Formula, Functional, Shortest bond from adsorbate C to surface Ru [Å], Shortest bond from adsorbate N to surface Ru [Å], C-N bond length within the adsorbate [Å], N-H bond length within the adsorbate [Å]
CNH2 adsorbed on the Ru(0001) surface, rev-vdW-DF2, 1.99, 2.27, 1.40, 1.02